rhombohedral ordered Bi2Te1.5S1.5 in R3m, temperature: 600, bands: hse06, doping: 20 by Boltzmann transport at a constant relaxation time (r2SCAN's bands fitted to HSE06's, with spin-orbit coupling) → thermopower at 600 K for electron doping of 10²⁰ cm⁻³ within the constant scattering time approximation -80 uV/K, n-type conductivity mass at 600 K and a doping level of 10²⁰ cm⁻³ 0.60 mₑ, complexity factor (n-type, 10²⁰ carriers/cm³, 600 K) 0.4, power factor S²σ at optimal electron doping at 600 K for a relaxation time of 10 fs 2.9 μW/(cm K²), peak thermoelectric power factor (PF) for electrons along the most favorable axis at 600 K with a constant relaxation time of 10 fs 4.7 μW/(cm K²), thermoelectric power factor (PF) anisotropy ratio, best/worst axis, with electron doping optimized for the best axis (T = 600 K) 47.9